DFT results

Task: estimate the SevenNet-0 (machine-learned potential) result for tetragonal GdAgOSe (P4/nmm) (remark: without LO-TO splitting).
Answer: highest-frequency Γ mode without LO–TO splitting 442 cm^-1

Q: What does SevenNet-0 (machine-learned potential) give for rhombohedral Sc4AgNi2Zn (R-3m) (remark: without LO-TO splitting)?
A: The highest-frequency Γ mode without LO–TO splitting is 195 cm^-1.

Task: estimate the PBEsol result for orthorhombic Sc2AlN3 (Cmc2_1) (remark: without LO-TO splitting).
Answer: highest-frequency Γ mode without LO–TO splitting 711 cm^-1

Q: What does MACE-MPA-0 (machine-learned potential) give for MnNiF6 (R-3) (remark: without LO-TO splitting)?
A: The highest-frequency Γ mode without LO–TO splitting is 585 cm^-1.

Q: What does optPBE-vdW give for trigonal RbCdInCl6 (P312) (remark: without LO-TO splitting)?
A: The highest-frequency Γ mode without LO–TO splitting is 253 cm^-1.

Q: What does SevenNet-l3i5 (machine-learned potential) give for trigonal Co3CuInSb (P3m1) (remark: without LO-TO splitting)?
A: The highest-frequency Γ mode without LO–TO splitting is 216 cm^-1.

Q: What does PET-OMat-S+D3(BJ) (machine-learned potential) give for trigonal Sn4TiS4Se6 (P3m1) (remark: without LO-TO splitting)?
A: The highest-frequency Γ mode without LO–TO splitting is 331 cm^-1.

Q: What does PET-OMat-S (machine-learned potential) give for monoclinic RuTeSe (P2/m) (remark: without LO-TO splitting)?
A: The highest-frequency Γ mode without LO–TO splitting is 251 cm^-1.

Q: What does N12 give for tetragonal Zr2WAg (P4/mmm) (remark: without LO-TO splitting)?
A: The highest-frequency Γ mode without LO–TO splitting is 220 cm^-1.

Task: estimate the PET-MAD-S 1.6 (machine-learned potential) result for rhombohedral Y4CuAg2In (R-3m) (remark: without LO-TO splitting).
Answer: highest-frequency Γ mode without LO–TO splitting 156 cm^-1

Q: What does PBEsol give for tetragonal LiAg4Zn4 (I4/mmm) (remark: without LO-TO splitting)?
A: The highest-frequency Γ mode without LO–TO splitting is 402 cm^-1.

Task: estimate the rVV10 result for triclinic C6H17PN2O5 (P-1) (remark: doubtful: the cell isn't fully relaxed; without LO-TO splitting).
Answer: highest-frequency Γ mode without LO–TO splitting 3192 cm^-1

Q: What does GFN1-xTB (tight binding) give for tetragonal BeCu2I4 (I-42m) (remark: without LO-TO splitting)?
A: The highest-frequency Γ mode without LO–TO splitting is 527 cm^-1.

Q: What does PET-OMAD-S+D3(BJ) (machine-learned potential) give for C2N4O4S3 (C2/c) (at 3 GPa) (remark: without LO-TO splitting)?
A: The highest-frequency Γ mode without LO–TO splitting is 1549 cm^-1.

Q: What does r2SCAN+rVV10 give for rhombohedral ordered Sn0.5Si0.5C (R3m) (remark: without LO-TO splitting)?
A: The highest-frequency Γ mode without LO–TO splitting is 876 cm^-1.

Q: What does HSE06 give for tetragonal Zr2WC2 (P4/mbm) (remark: without LO-TO splitting)?
A: The highest-frequency Γ mode without LO–TO splitting is 568 cm^-1.

Q: What does MACE-MPA-0 (machine-learned potential) give for BaAu3Cu2 (P6/mmm) (remark: without LO-TO splitting)?
A: The highest-frequency Γ mode without LO–TO splitting is 188 cm^-1.

Task: estimate the r2SCAN result for tetragonal MgAu2SiSe4 (I-42m) (remark: without LO-TO splitting).
Answer: highest-frequency Γ mode without LO–TO splitting 391 cm^-1

Q: What does MACE-MPA-0 (machine-learned potential) give for monoclinic Cu4AgSn (C2) (remark: without LO-TO splitting)?
A: The highest-frequency Γ mode without LO–TO splitting is 197 cm^-1.

Task: estimate the MACE-MPA-0 (machine-learned potential) result for tetragonal YInOS2 (P4/nmm) (remark: without LO-TO splitting).
Answer: highest-frequency Γ mode without LO–TO splitting 531 cm^-1

Task: estimate the PET-OMat-S (machine-learned potential) result for monoclinic InAsS2 (C2/m) (remark: without LO-TO splitting).
Answer: highest-frequency Γ mode without LO–TO splitting 353 cm^-1

Task: estimate the PBEsol result for trigonal Sr2In6Ge (P-3m1) (remark: without LO-TO splitting).
Answer: highest-frequency Γ mode without LO–TO splitting 162 cm^-1

Q: What does SevenNet-l3i5 (machine-learned potential) give for tetragonal BaSr4La4 (I4/mmm) (remark: without LO-TO splitting)?
A: The highest-frequency Γ mode without LO–TO splitting is 85 cm^-1.

Q: What does r2SCAN give for tetragonal Ta2Au9Ni (P4/mmm) (remark: without LO-TO splitting)?
A: The highest-frequency Γ mode without LO–TO splitting is 147 cm^-1.